Simulation summary

We ran DD-r²SCAN on a nearest-neighbor W_Hf–V_Zr pair in ordered Hf0.5Zr0.5O2 (space group Pc, monoclinic) (ordered alloy, lowest-energy configuration for each charge state) (remark: the supercell may bias an open shell's anisotropy; not checked against measurements) and found that its rate of change of the formation energy with equibiaxial tensile strain in (001), charge -3, Fermi level at the top of the valence band is -42 meV/% and its strain derivative of the defect formation energy under uniaxial tension along [100], charge state -3, Fermi level at the VBM is 41 meV/%.

When the gas-phase reaction Ru(dmbd)(CO)2 + cyclo[NHSiH2NHSiH2] → RuH(cyclo[NSiH2NHSiH2])(dmbd)(CO)2 (second reactant: a molecular model of a silazane ring of two Si; surface modeled: silicon nitride; dmbd: 2,3-dimethylbutadiene) is calculated with ωB97X-D3(BJ) (remark: a structure keeps a stray imaginary mode), the bond distance d(H–N) (reactant 2, reacting bond) is 1.00 Å and the H–N Mayer bond order in the second reactant (reacting bond) is 0.96.

We ran r2SCAN on the Σ57 (227)[1-10] symmetric tilt grain boundary in CsCl-type NiAl (remark: not checked against measurements) and found that its grain boundary energy per unit area is 1.239 J/m² and its area-normalised excess volume is 0.34 Å.

When a single Cr adatom on bare TiN(111), ending in Ti is calculated with rev-vdW-DF2 (remark: the program warned about an electronic state), the nearest-neighbour distance to Ti at the saddle point for the most facile hop is 2.58 Å, the zTS − z_top(clean) for the lowest-barrier hop is 2.07 Å, the Bader charge at the transition state for the most favourable hop is -0.35 e and the magnitude of the adatom's Hirshfeld magnetic moment (spin only) at the easiest hop's transition state is 3.92 μB.

When the reaction CHOH* → COH* + H* on Al/Co-terminated CoAl(110) is calculated with r²SCAN+rVV10//rev-vdW-DF2 (remark: not checked against measurements; the slab's lower magnetic state isn't used), the reaction energy with each species adsorbed separately is -1.16 eV.

We ran B2GP-PLYP-D3(BJ)//ωB97X-D3(BJ) on the gas-phase dissociative ionization e⁻ + SiF2(OMe) → SiF(OMe)⁺ + F + 2 e⁻ (remark: not checked against measurements) and found that its thermodynamic energy threshold E_thr at 0 K is 13.89 eV.

We ran transition-state theory on r²SCAN+rVV10 on the reaction [C4H4S]* + Mo(CO)6 → [C4H4S]Mo(CO)5* + CO at a full inhibitor layer of thiophene (bound by thiophene → C4H4S*; 2.7 per nm²) on W (110), bare (1.48 nm² supercell, gas pressure 10 Pa) (remark: not checked against measurements; from a constrained structure, not a true saddle; the top may be a constrained point on the way into the layer; with estimated vibrations) and found that its Arrhenius activation energy of the surface reaction starting from the adsorbed state at 250 °C is 0.63 eV, its log10 of the first-order pre-exponential factor for reaction of the adsorbed species in s⁻¹ at 250 °C is 10.4, its log10 of the forward rate constant from the adsorbed state (s⁻¹) at 250 °C is 4.3 and its log10 of the reactive sticking probability at 250 °C is -7.3.

We ran r²SCAN-D4//ωB97X-D3(BJ) on the reactant complex of the gas-phase protolysis InCl3 + HI → InCl2I + HCl (singlet) (remark: not checked against measurements) and found that its enthalpy relative to the separated reactants at 298 K is -34.3 kJ mol⁻¹.

We ran HSE06 on r²SCAN geometries on an O atom (bonded to 2 In and 1 Zn; 3.80 Å from the defect) at an O vacancy holding two H (charge +2; as one H on metal and a hydroxyl; the missing O was bonded to 2 In and 2 Zn; nearest metals In at 1.9 Å, In at 2.1 Å, Zn at 2.4 Å, Zn at 3.1 Å and Ga at 3.6 Å) in amorphous InGaZnO4 of low density (5.53 g/cm³) (remark: such values missed their lab check; a learned potential made the glass; the sign means little, as η is near 1) and found that its ¹⁷O QCC (C_Q) is 3.60 MHz.

We ran r²SCAN on r²SCAN+rVV10 geometries on a surface Hf atom (bonded to 6 O, and to O of the adsorbate; 3.2 Å below the adsorbate-free surface's top heavy atom) beside intact adsorbed tBuCOOH on amorphous HfO2 surface at a coverage of 6.7 OH per nm² (0.84 nm⁻² coverage) (remark: one small patch, and a learned potential made the glass; at best metastable, as a reacted form is lower) and found that its Bader charge on Hf in the ground state is 2.65 e and its Bader charge on core-ionised Hf, counting the hole's positive charge is 2.80 e.

When the gas-phase dissociative ionization e⁻ + SbCl2(OEt) → SbCl2 + OEt⁺ (rearranged) + 2 e⁻ is calculated with ωB97M-V//ωB97X-D3(BJ) (remark: not checked against measurements), the thermodynamic energy threshold E_thr at 0 K is 9.33 eV.

When the gas-phase ion-pair formation e⁻ + ZrCl3(OEt) → ZrCl2(OEt)⁺ + Cl⁻ + e⁻ is calculated with ωB97M-V//ωB97X-D3(BJ) (remark: not checked against measurements), the thermodynamic energy threshold E_thr at 0 K is 8.48 eV.

We ran r2SCAN on an added Ga atom in a-Al2O3 (in the 0 charge state, mean over the most stable site of each cell) (remark: this method missed its lab check; a learned potential made the glass; charge or spin leaves the guest in some cells) and found that its separation of the gallium atom from its closest neighbor is 2.14 Å.

We ran r²SCAN-D4//ωB97X-D3(BJ) on the precursor complex for gas-phase conversion of Al(CH3)3 and SiH(NH2)3 into AlH(CH3)2 and Si(CH3)(NH2)3 (singlet; second reactant: a molecular model of a hydride on nitride; surface modeled: silicon nitride) (remark: not checked against measurements) and found that its enthalpy relative to the separated reactants at 298 K is -98.5 kJ mol⁻¹.

When an isolated pair of neutral Ni and Zn atoms (lowest electronic state found, spin-unrestricted) is calculated with scalar-relativistic ωB97M-V (remark: unlike r2SCAN's), the net unpaired electron count at an internuclear distance of 0.8 Å is 4.

We ran transition-state theory on HSE06-D3(BJ)//r²SCAN+rVV10 on the etch step CH3Cl(g) → CH3 (on 1 Al and 1 N) + Cl (on 1 Al) (CH3Cl breaking its C-Cl bond) on clean (10-10) facet of AlN (0.93 nm² supercell) (remark: not checked against measurements) and found that its log₁₀ of the barrier-crossing rate (s⁻¹ per free site) from the gas phase at 250 °C and 1 Torr is -1.5, its log₁₀ of the barrier-crossing rate (s⁻¹ per free site) from the gas phase at 600 °C and 1 Torr is 0.2, its common logarithm of the rate coefficient in s⁻¹ for crossing the barrier from the adsorbed state at 25 °C is -10.5, its common logarithm of the rate coefficient in s⁻¹ for crossing the barrier from the adsorbed state at 250 °C is -0.7 and its common logarithm of the rate coefficient in s⁻¹ for crossing the barrier from the adsorbed state at 600 °C is 4.6.

When a Mg_Al center in Al3YN4 (space group Cm, monoclinic) (atomically ordered alloy, substitution at the 2a Wyckoff site, 4 neighbouring N atoms, average site–N distance 1.95 Å) is calculated with HSE06, the closest magnesium–nitrogen distance, charge state +1 is 2.03 Å, the displacement of Mg from the lattice site in charge state +1 is 0.55 Å, the closest magnesium–nitrogen distance, charge state -1 is 2.04 Å and the displacement of Mg from the lattice site in charge state -1 is 0.05 Å.

We ran r2SCAN on an O atom (bonded to 2 In, 1 Ga and 1 Zn; to 1 In, 1 Ga and 1 Zn without the defect; 2.50 Å from the defect) at interstitial H (charge -1; as a hydroxyl; nearest metals Ga at 2.4 Å, Zn at 2.6 Å, In at 2.9 Å, Zn at 3.0 Å and Zn at 3.0 Å) in a-InGaZnO (In:Ga:Zn = 1:3:2) (remark: such values missed their lab check; a learned potential made the glass; metals trap two of the electrons, and in HSE06 such forms are almost never as stable as charge +1; includes a lasting rearrangement of the glass) and found that its ¹⁷O QCC (C_Q) is 2.38 MHz and its electric-field-gradient (EFG) asymmetry η is 0.81.

We ran r²SCAN ΔSCF on a nearest-neighbor H_i–H_i pair in MgO (magnesium monoxide) (charge 0, atom: Mg with 2 H at 1.84 to 1.98 Å and 5 O at 2.00 to 2.19 Å, 1.8 Å from the defect) (remark: such values missed their lab check, which had only other elements; the frozen core may make Mg's shifts 10 to 20% too large) and found that its Mg 2p core-level shift relative to the perfect crystal is 0.36 eV, its initial-state term of ΔEB(Mg 2p) (defective minus perfect crystal) is 0.43 eV and its core-hole screening component of the magnesium 2p XPS chemical shift vs. the defect-free crystal is -0.07 eV.

We ran HSE06 ΔSCF on r²SCAN+rVV10 geometries on a C atom (in C6H7; bonded to H and 2 C; one of 4 alike) of reacted Pt(MeCp)Me3 (split into C8H13Pt (on Si) and CH3 (on Si)) on bare Si(100), with buckled dimers (p(2×2)) (coverage 0.85 per nm²) (remark: its lab check passed, but had no case like this; other products may be lower; less sure, as electrons probably drifted into a level that the hole pulls down) and found that its C 1s XPS binding energy referred to the vacuum level of the surface before adsorption and calibrated to a single measured peak is 289.44 eV.

When the etch step (*N)2TiF2 + H2O(g) → (*N)TiF2(OH) + *NH (H2O breaking the Ti-N back bond; once the site has reacted with 1 HF; Ti in place of the reacting Si atom; the site also has a dative bond to *NH2) on β-Si3N4(0001) slab capped with 6.0 NH2/nm² and 6.0 NH/nm² (1.50 nm² supercell) is calculated with rev-vdW-DF2//r²SCAN+rVV10 (remark: r2SCAN+rVV10 missed its lab check on barriers), the intrinsic activation barrier (referenced to the adsorbed reactants) is 0.55 eV, the TS energy relative to isolated reactants is 0.05 eV and the reverse activation energy is 0.23 eV.

When (2,4-dimethylpentadienyl)(ethylcyclopentadienyl)ruthenium adsorbed on a full inhibitor layer of acetic acid (bound by AcOH + OH* → C2H3O2* + H2O; 0.7 per nm²) on methylated amorphous SiO2 with 2.8 Si-CH3/nm² and 1.4 OH/nm² (model of SiOCH) (1.45 nm² surface unit cell) is calculated with r²SCAN+rVV10 (remark: not checked against measurements; one patch of a glass that a learned potential made; the slab may have a lower form), the adsorption energy of the intact molecule, negative when bound is -0.67 eV.

When AlN:Lu (16.7 cat%), layered hexagonal structure with the layers fixed flat (Al40Lu8N48 SQS supercell, one configuration, coherent with wurtzite (0001) at -3% biaxial strain) is calculated with r²SCAN+rVV10 (remark: not checked against measurements), the cell parameter a is 3.111 Å and the cell length c is 4.929 Å.

We ran PBEsol on rescaled r²SCAN cells on glassy Ni50Zr50 (spin-degenerate calculation) (remark: not checked against measurements; a learned potential made the glass) and found that its mass density is 7.70 g/cc.